Computed values

tetragonal MnH2 (manganese dihydride) (I4/mmm, No. 139); PBEsol (remark: not the ground state; doubtful: differences from other cells or methods may come from unequal k-meshes, smearings or other settings); maximum site-projected spin moment 1.855 μB